{"formula": "Mg-doped m-HfO2 (P21/c), 3.12 cat% Mg, with 1.56% compensating O vacancies", "case": "relaxed lattice parameters and positions (zero stress), one Hf31MgO63 SQS, no configurational averaging", "xc": "r2SCAN+rVV10", "effective coordination number of Mg": 5.8, "mean bond length of Mg [Å]": 2.117, "effective coordination number of Hf": 6.7, "mean bond length of Hf [Å]": 2.122, "effective coordination number of O": 3.4, "mean bond length of O [Å]": 2.123}
{"formula": "the gas-phase ligand exchange Pt(CH3)2(CO)2 + BH3 → PtH(CH3)(CO)2 + BH2CH3", "xc": "ωB97M-V//ωB97X-D3(BJ)", "remark": "not checked against measurements", "reaction enthalpy at 298 K [kJ/mol]": -59.6, "Gibbs energy of reaction at 100 °C and 1 bar [kJ/mol]": -69.6, "Gibbs energy of reaction at 200 °C and 1 bar [kJ/mol]": -72.5, "Gibbs energy of reaction at 300 °C and 1 bar [kJ/mol]": -75.4, "Gibbs energy of reaction at 400 °C and 1 bar [kJ/mol]": -78.4}
{"formula": "splitting of CH3N(C)CHC* into co-products CH3NC* and CHC* on the (0001) face of cobalt", "xc": "r2SCAN+rVV10//rev-vdW-DF2", "remark": "not checked against measurements", "reaction energy (each species adsorbed separately) [eV]": -0.19}
{"formula": "CH3C(O)CHCHC(CC)CC* + O* -> CH2C(O)CHCHC(CC)CC* + OH* on Ru (10-11)", "xc": "harmonic transition-state theory on RPBE//rev-vdW-DF2", "remark": "the barrier may be too low, as DFT didn't follow the whole path; the barrier may be far too high, as the path may not begin at the reactant's lowest pose", "log10 of the forward rate constant in s⁻¹ (200 °C, per site at unit coverages)": -1.6, "log10 of the forward rate constant in s⁻¹ (300 °C, per site at unit coverages)": 0.8, "log10 of the forward rate constant in s⁻¹ (400 °C, per site at unit coverages)": 2.6, "log10 of the backward rate constant in s⁻¹ (300 °C, per site at unit coverages)": 4.2}
{"formula": "α-cristobalite SiO2(101) with 4.9 single silanols per nm²", "case": "etch step (*O)3ZrF + HF(g) + H2O(g) → (*O)2ZrF2···*OH + H2O(g) (HF adding across the Zr-O back bond, with H2O as the proton's relay; Zr in place of the reacting Si atom), 1.63 nm² cell", "xc": "r2SCAN+rVV10", "remark": "not checked against measurements; a better way to the gas may need less", "desorption energy of the gaseous product [eV]": 0.86}
{"formula": "aqueous Si-O scission with HCl as the etching species (Si(OH)2F-OSi(OH)3 cluster for SiO2)", "case": "extra explicit H2O: 3, etchant: 1 mol/L, preassociated, mechanism: associative", "xc": "PBE0-D3(BJ)/SMD//B3LYP-D4", "remark": "this method missed its lab check; in ωB97M-V/SMD it lies below a neighboring minimum, so is no barrier from that side", "Gibbs energy of the first transition state relative to the separated reactants (Si-Cl forms and H transfer, 25 °C) [kJ/mol]": 73.6}
{"formula": "Zr4Al3", "sg": "P6/mmm", "case": "Al on Zr's site, the 2e Zr site", "xc": "RPBE + defect scattering theory", "remark": "not checked against measurements", "residual resistivity in the dilute limit (averaged over directions) [μΩ cm per at.%]": 20.5}
{"formula": "the reaction CH2OH* → CHOH* + H* on Si-terminated Mo3Si(110)", "xc": "optB88-vdW//rev-vdW-DF2", "remark": "not checked against measurements", "reaction energy (each species adsorbed separately) [eV]": 0.58}
{"formula": "CaAgBi", "sg": "P6_3/mmc, No. 194", "case": "r2SCAN-optimized geometry", "xc": "LAK + Boltzmann transport with a constant mean free path", "remark": "not checked against measurements; without dispersion, so weakly bound layers or chains may lie too far apart; its Fermi surface is small, so slight doping could change this greatly", "transverse orbital magnetoresistance Δρ/ρ (averaged over three axes, with field times mean free path at 100 T nm) [%]": 5.9, "transverse orbital magnetoresistance Δρ/ρ (averaged over three axes, with field times mean free path at 1000 T nm) [%]": 280, "longitudinal orbital magnetoresistance Δρ/ρ (averaged over three axes, with field times mean free path at 100 T nm) [%]": 0.92, "longitudinal orbital magnetoresistance Δρ/ρ (averaged over three axes, with field times mean free path at 1000 T nm) [%]": 12}
{"formula": "freestanding ZrO2 membrane with (001) faces and 3 cation layers, derived from the monoclinic P21/c polymorph", "case": "bare surfaces", "xc": "r2SCAN+rVV10", "remark": "not checked against measurements; it may have no barrier to the lower form; only metastable", "surface stress along the cell's 5.13 Å edge (positive if tensile) [N/m]": 2.04, "surface stress perpendicular to the cell's 5.13 Å edge (positive if tensile) [N/m]": 2.00, "magnitude of the shear surface stress along the cell's 5.13 Å edge [N/m]": 3.71}
{"formula": "clean monoclinic HfO2(001) surface", "case": "C atom (in CH3; bonded to 3 H, and to Hf of the surface) of reacted AlMe3 (split into C2H6Al (on Hf and O) and CH3 (on Hf)), surface coverage 0.95 nm⁻²", "xc": "HSE06 ΔSCF on r2SCAN+rVV10 geometries", "remark": "its lab check passed, but had no case like this; the surface is metastable, as it has a lower form; other products may be lower", "core-level C 1s binding energy (from the vacuum level of the adsorbate-free surface, calibrated to one measured line) [eV]": 288.29}
{"formula": "N on O's site with added H near the interface of amorphous SiO2 on amorphous InGaZnO4 (model 2)", "case": "1.5 Å into the amorphous InGaZnO4 from interface 1", "xc": "HISS", "remark": "one site in one model; the passivant doesn't stay bonded at the defect; a nearby site is lower; a lower state of another sort isn't counted; includes a wider rearrangement of the stack; an unsure charge correction; its depth differs with its charge; not checked against measurements", "passivation reaction energy (negative if exothermic) exchanging atoms with H2 molecules (Fermi level at mid-gap of amorphous InGaZnO4) [eV]": -2.60}
{"formula": "SiH3Cl adsorbed on Cu(111)", "xc": "detailed balance with unit sticking on rev-vdW-DF2", "remark": "this method missed its lab check on binding energies", "log10 of the desorption rate constant in s⁻¹ (200 °C)": 12.0, "log10 of the desorption rate constant in s⁻¹ (300 °C)": 12.7, "log10 of the desorption rate constant in s⁻¹ (400 °C)": 13.1}
{"formula": "bare rutile SnO2(110)", "case": "reaction Sn(OCH3)2* + CH3OH(g) → Sn(OCH3)3* + H* (on O) at a top Sn atom (originally bonded to 5 O), 1.29 nm² cell", "xc": "RPBE//r2SCAN+rVV10", "remark": "not checked against measurements; a state may be metastable; sensitive to the slab's thickness", "reaction energy of the ligand's uptake [eV]": -0.19}
{"formula": "amorphous InZnO_x (In/Zn = 1/3)", "case": "Zn atom (neighbours O at 1.94, 1.96 and 1.97 Å; nearest metal Zn at 2.69 Å; 2.0 Å from the defect) at an O vacancy (charge +1; the missing O was bonded to 4 Zn; nearest metals Zn at 1.7 Å, Zn at 2.0 Å, Zn at 2.4 Å, Zn at 2.5 Å and Zn at 3.4 Å)", "xc": "HSE06 on r2SCAN geometries", "remark": "a learned potential made the glass; this form is never the stable one in HSE06", "net s spin on the atom (in its PAW sphere) [electrons]": 0.041, "net p spin on the atom (in its PAW sphere) [electrons]": 0.046, "net d spin on the atom (in its PAW sphere) [electrons]": 0.008}
{"formula": "low-density amorphous InGaZnO4 (4.75 g/cm³)", "case": "O atom (bonded to 1 In and 2 Ga at 1.84 to 2.11 Å) (the lower in coupling of 2 such), pristine structure from quench run 5", "xc": "r2SCAN with semicore states", "remark": "such values missed their lab check; a learned potential made the glass", "quadrupole coupling C_Q of ¹⁷O [MHz]": 5.09}
{"formula": "amorphous GaZnO_x (Ga/Zn = 2/1)", "case": "Zn atom (bonded to 4 O and 1 H; to 4 O without the defect; 1.88 Å from the defect) at an O vacancy holding one H (charge +1; as H on metal; the missing O was bonded to 2 Ga and 1 Zn; nearest metals Ga at 1.8 Å, Zn at 2.0 Å, Ga at 2.5 Å, Zn at 3.1 Å and Ga at 3.3 Å)", "xc": "r2SCAN", "remark": "such values missed their lab check; a learned potential made the glass", "quadrupole coupling C_Q of ⁶⁷Zn [MHz]": 16.5, "field-gradient asymmetry η": 0.40}
{"formula": "InCp adsorbed on fluorinated bixbyite In2O3(111), with 10.1 F per nm²", "case": "0.56 intact molecules per nm²", "xc": "r2SCAN+rVV10", "remark": "one of several forms of this termination; a bond of the surface opens", "net Bader charge on the adsorbate [e]": 0.85, "vacuum level shift on adsorption [eV]": -0.46}
{"formula": "amorphous In-Ga-Zn oxide (In:Ga:Zn = 1:1:2)", "case": "Zn atom (bonded to 4 O; 3.91 Å from the defect) at an O vacancy holding one H (charge +1; as H on metal; the missing O was bonded to 1 In, 1 Ga and 2 Zn; nearest metals In at 2.0 Å, Zn at 2.3 Å, Zn at 2.4 Å, Ga at 2.7 Å and Zn at 3.5 Å)", "xc": "HSE06 on r2SCAN geometries", "remark": "such values missed their lab check; a learned potential made the glass; includes a lasting rearrangement of the glass", "quadrupole coupling C_Q of ⁶⁷Zn [MHz]": 11.6}
{"formula": "amorphous In-Ga-Zn-O (In:Ga:Zn = 5:1:3)", "case": "96 O atoms, pristine structure from quench run 3", "xc": "r2SCAN", "remark": "not checked against measurements; a learned potential made the glass", "standard deviation over atoms of the initial-state O 1s shift [eV]": 0.29, "lowest initial-state O 1s binding-energy shift (relative to their mean) [eV]": -0.91, "highest initial-state O 1s binding-energy shift (relative to their mean) [eV]": 0.79}
{"formula": "RuAl", "sg": "Pm-3m, No. 221", "case": "antisite mixing between the sublattices, long-range order parameter S = 0.51, with 1 fully ordered and 0 fully disordered", "xc": "r2SCAN on PBEsol geometries", "remark": "run without spin, though such a defect may be magnetic", "density of states at the Fermi level [states/(eV atom)]": 0.55, "energy above the perfect crystal [eV/atom]": 0.273}
{"formula": "gas-phase reaction MoOCl4 + Si(OOH)(OSiH3)3 → MoO(OOSi(OSiH3)3)Cl3 + HCl", "case": "second reactant: a molecular model of a hydroperoxide; surface modeled: silica", "xc": "transition-state theory with Eckart tunneling on ωB97M-V//ωB97X-D3(BJ)", "remark": "not checked against measurements", "log10 of the rate constant in cm³ molecule⁻¹ s⁻¹ (100 °C, high-pressure limit)": -18.4, "log10 of the rate constant in cm³ molecule⁻¹ s⁻¹ (200 °C, high-pressure limit)": -18.0, "log10 of the rate constant in cm³ molecule⁻¹ s⁻¹ (300 °C, high-pressure limit)": -17.8, "log10 of the rate constant in cm³ molecule⁻¹ s⁻¹ (400 °C, high-pressure limit)": -17.6}
{"formula": "gaseous MoCl3Br", "case": "name: bromotrichloromolybdenum", "xc": "ωB97M-V//ωB97X-D3(BJ)", "remark": "the singlet is spin-contaminated, so the true gap is probably about twice this", "electronic energy of the singlet relative to the triplet [eV]": 0.32}
{"formula": "pristine W(110)", "case": "reaction SiH3(NSi2H6) → SiH2(NSi2H6)* + H* at a full inhibitor layer of (dimethylamino)trimethylsilane (bound by SiMe3(NMe2) → SiC5H14N* + ½ H2; 2.0 per nm²), less one molecule per cell,, 1.48 nm² surface unit cell, gas-phase pressure of 10 Pa", "xc": "transition-state theory on optB88-vdW//r2SCAN+rVV10", "remark": "not checked against measurements; with estimated vibrations", "log10 of the rate constant of the reaction from the adsorbed state in s⁻¹ (250 °C)": 12.6}
{"formula": "Ruddlesden-Popper phase Sr2TiO4", "case": "I4/mmm film, (001) orientation, biaxial strain of 0%, a ≤ b along the ideal Ruddlesden-Popper axes", "xc": "PBEsol on r2SCAN+rVV10 geometries", "remark": "not checked against measurements", "mean Born effective charge of O along a [e]": -2.95, "mean Born effective charge of O along b [e]": -2.95, "mean Born effective charge of O along c [e]": -2.64}
{"formula": "[Fe(NH2OH)3(H2O)3]3+ (solvent: water)", "case": "octahedral, sextet, ligand bound by 3 O on N, protonated at amine N ×3; ligand, in any protonation state: hydroxylamine", "xc": "B3LYP-D4/C-PCM with no outer waters", "bond length from Fe to the ligand's O on N [Å]": 1.973, "bond length from Fe to water [Å]": 2.113}
{"formula": "pristine C54-TiSi2(001)", "case": "HfCl4 adsorbed on a full inhibitor layer of trimethoxy(propyl)silane (bound by Si(nPr)(OMe)3 → SiC5H13O2* + CH3O*; 1.3 per nm²), 1.57 nm² periodic slab model", "xc": "transition-state theory on r2SCAN+rVV10", "remark": "not checked against measurements; the slab has a lower form; with estimated vibrations", "Arrhenius activation energy of molecular desorption (250 °C) [eV]": 1.23, "log10 of the prefactor of molecular desorption in s⁻¹ (250 °C)": 17.6, "log10 of the rate constant of molecular desorption in s⁻¹ (150 °C)": 2.9, "log10 of the rate constant of molecular desorption in s⁻¹ (250 °C)": 5.7, "log10 of the rate constant of molecular desorption in s⁻¹ (350 °C)": 7.6}
{"formula": "HfSiO4 in the amorphous state", "case": "one He atom, at one supercell's bottleneck, ringed by 2 Hf, 4 Si and 6 O atoms and centred 1.93 Å from the nearest atom of the empty host, with a closest He–O contact of 2.18 Å", "xc": "transition-state theory on r2SCAN+rVV10", "remark": "not checked against measurements; a learned potential made the glass; uncertain by an order of magnitude or more; a real film may be far more permeable", "log10 of the permeability in mol/(m s Pa) (that cell's, dilute gas, 25 °C)": -22.1, "log10 of the permeability in mol/(m s Pa) (that cell's, dilute gas, 200 °C)": -18.8, "log10 of the permeability in mol/(m s Pa) (that cell's, dilute gas, 400 °C)": -17.2, "log10 of the permeability in mol/(m s Pa) (that cell's, dilute gas, 900 °C)": -15.4}
{"formula": "polar Pca2₁ phase of ZrO2 with 6.25 cat.% Zn and compensating vacancies on 3.12% of O sites", "case": "zero external stress, one special quasi-random Zr30Zn2O62 cell, domain-wall-free switching with interchange of the spacer and polar layers", "xc": "PBEsol", "remark": "the same calculation in r2SCAN+rVV10 missed its lab check; real films switch at far lower fields", "intrinsic coercive field from the path's steepest slope (forward) [MV/cm]": 6.5, "intrinsic coercive field from the path's steepest slope (backward) [MV/cm]": 2.2}
{"formula": "bare Rh(111) surface", "case": "surface Rh atom (bonded to 9 Rh, and to C and 2 Co of the adsorbate; level with the adsorbate-free surface's top heavy atom) beside reacted dicobalt hexacarbonyl tert-butylacetylene (split into C10H10Co2O4 (on Rh) and 2 × CO (on Rh)), surface coverage 1.01 nm⁻²", "xc": "RPBE ΔSCF on r2SCAN+rVV10 geometries", "remark": "its lab check passed, but had no case like this; other products may be lower", "core-level Rh 3d5/2 binding energy (from the Fermi level, calibrated to one measured line) [eV]": 307.28, "core-level Rh 3d5/2 binding-energy shift (relative to the substrate's own line) [eV]": 0.06}
{"formula": "Ca3Ir4Si4", "sg": "I-43m, No. 217", "case": "r2SCAN-optimized geometry", "xc": "HSE06", "mean Fermi velocity [×10⁵ m/s]": 3.50}
{"formula": "H/Ge(100)-(2×1) at 1 ML coverage (one H on each dimerized Ge)", "case": "band of the Ge-Si stretch of Si bonded to three C and Ge (mixed with the motion of the slab's own bonds; one mode per cell) at the reacting site after the step Ge-H* + SiMe3(NMe2) → Ge-SiMe3* + HNMe2, slab model with a cell area of 1.3 nm²", "xc": "r2SCAN+rVV10", "remark": "the product may have lower forms", "harmonic wavenumber [cm-1]": 344, "harmonic wavenumber with D in place of H [cm-1]": 323}